DFT results

| Compound | Case | Method | Remark | Result |
|---|---|---|---|---|
| Si4O5N2 on Si(001) | O atom (bonded to 3 Si at 1.73 to 1.84 Å; 4.6 Å from the defect's centre; 0.7 Å into the amorphous Si4O5N2 from the interface) at an O vacancy (charge +1; spin moment 1 μB; 4.7 Å into the amorphous Si4O5N2 from the interface) in a stack | r2SCAN ΔSCF on HSE06 geometries | atoms' shifts narrowly missed their lab check; one small model of the interface; the mean of any spin-split line; atoms move off their sites; a bond of the stack has broken | O 1s BE shift vs. the same atom without the defect 2.17 eV |
| amorphous gallium-zinc oxide (1:5 Ga:Zn) | O atom (neighbours Ga at 2.03 Å (which has 5 O), Zn at 2.03 Å (4 O), Zn at 2.07 Å (4 O), Zn at 2.12 Å (4 O)), defect-free, quenched sample 6 | LAK ΔSCF on r2SCAN geometries | not checked against measurements; a learned potential made the glass | O 1s XPS binding energy shift vs. the mean over O atoms in the defect-free film -0.02 eV |
| bare Si0.5Ge0.5(100) in the p(2×2) buckled-dimer reconstruction | O atom (in C5MoO5; bonded to C; one of 5 alike) of reacted Mo(CO)6 (split into C5MoO5 (on Ge and Si) and CO (on Si)), coverage 0.82 per nm² | HSE06 ΔSCF on r2SCAN+rVV10 geometries | not checked against measurements; one random arrangement of the alloy; other products may be lower; less sure, as electrons probably drifted into a level that the hole pulls down | ΔE_B(O 1s) vs. O bonded to C in gas-phase molybdenum hexacarbonyl -1.87 eV |
| In-Ga-Zn oxide (amorphous, 1:1:2 metal atomic ratio) | O atom (neighbours Zn at 1.87 Å (which has 3 O), Zn at 1.94 Å (4 O), Zn at 1.94 Å (5 O); 3.26 Å from the defect) at an O vacancy holding one H (charge -1; as H on metal; the missing O was bonded to 2 In and 2 Zn; nearest metals Zn at 1.7 Å, Zn at 2.0 Å, In at 2.1 Å, In at 2.1 Å and In at 3.1 Å) | r2SCAN ΔSCF | not checked against measurements; a learned potential made the glass; it may ionize in a larger cell; metals trap two of the electrons, and in HSE06 such forms are almost never as stable as charge +1; without the cell's charged background, about 0.2 eV higher per unit of positive charge | O 1s XPS binding energy shift vs. the mean over O atoms in the defect-free film -1.05 eV |
| amorphous gallium-zinc oxide (2:1 Ga:Zn) | O atom (neighbours Ga at 1.84 Å (which has 4 O), Ga at 1.87 Å (4 O), Ga at 1.95 Å (5 O)), defect-free, quenched sample 4 | HSE06 ΔSCF on r2SCAN geometries | not checked against measurements; a learned potential made the glass | O 1s XPS binding energy shift vs. the mean over O atoms in the defect-free film 0.23 eV |
| monoclinic HfO2(010) slab contacted on both sides by TiN(001) | O atom (bonded to 1 Si at 1.68 Å, 2 Hf at 2.18 to 2.26 Å and 1 Ti at 2.34 Å; bonded to the added Si; 2.3 Å into the monoclinic HfO2(010) from the electrode's outer plane) at Si on Hf's site (3.1 Å into the monoclinic HfO2(010) from the electrode's outer plane) in a stack | PBEsol ΔSCF on r2SCAN geometries | atoms' shifts narrowly missed their lab check; one small model of the interface; the stack has a lower, rebuilt form; includes a wider rearrangement of the stack | O 1s BE shift vs. the same atom without the defect 1.15 eV; ΔE_B^initial(O 1s) vs. the same atom without the defect 0.61 eV; final-state contribution to the O 1s core-level shift relative to the same atom without the defect 0.54 eV |
| amorphous Al2O3 on amorphous InGaZnO4 | O atom (bonded to 1 H at 0.97 Å, 1 Ga at 2.08 Å, 1 Zn at 2.23 Å and 1 In at 2.26 Å; bonded to the added H; 0.9 Å into the amorphous InGaZnO4 from the interface) at an O vacancy with added H and F (charge +2; 0.6 Å into the amorphous InGaZnO4 from the interface) in a stack | PBEsol ΔSCF on HSE06 geometries | atoms' shifts narrowly missed their lab check; one small model of the interface; includes a wider rearrangement of the stack; an unsure alignment | O 1s BE shift (reference: mean peak position inside the amorphous InGaZnO4, defect absent) 1.72 eV; O 1s initial-state shift with respect to the average binding energy in the interior of the amorphous InGaZnO4 without the defect 0.96 eV; O 1s final-state shift, referenced to the mean peak position in the interior of the pristine amorphous InGaZnO4 0.76 eV |
| monoclinic ZrO2 | Ir(Zr), charge -3, atom: O with 1 Ir at 2.07 Å and 3 Zr at 2.11 to 2.25 Å, 2.1 Å from the defect | PBEsol ΔSCF on r2SCAN geometries | such values missed their lab check | O 1s BE shift referenced to the same crystallographic site in the pristine host -0.43 eV; O 1s core-level binding energy shift relative to the average over O sites in the perfect crystal -0.21 eV |